Simulation summary

[PBE+D3(BJ)] W4S5Se3 in Cm, monoclinic, Cm order with 55% unlike pairs: total energy minus that of the Cm configuration in which 45% of pairs are unlike = -0.279 meV/atom